| crystal | space group | case | functional | calculated energy band gap [eV] | experiment |
|---|---|---|---|---|---|
| romarchite (stannous oxide) | - | uniaxial strain ∥ [110]: -2.4% | LDA+SOC | 0.00 | unstrained SnO (P4/nmm): band gap 0.7 eV (indirect, optical absorption) |
| Ni$_2$Mo$_2$Si$_3$Ge | P4mm, tetragonal | - | HSE06 | 0.00 | - |
| C$_5$FeO$_5$ | C2/c, monoclinic | at 1.5 GPa | HSE06+D3 | 4.79 | - |
| Ba2CuO3 | Immm | -1.2% uniaxial strain along [010] | PBEsol+DMFT | 0.00 | - |